Crystal & Space group & System & Method & Remark & min eig(Pij), elastic dipole tensor, q = -1, EF − E_VBM = 0 (positive for expansion) [eV] & Elastic dipole tensor, middle principal component, q = -1, EF at VBM, positive if the defect expands the lattice [eV] & Maximum eigenvalue of the elastic dipole tensor Pij for q = -1 and EF = E_VBM (positive = expansive) [eV] \\
\hline
β-Si3N4 & P63/m & B on Si's site next to B on Si's site, in its lowest form at each charge & DD-r²SCAN & the supercell may bias an open shell's anisotropy; not checked against measurements & -25.8 & -20.5 & -18.9 \\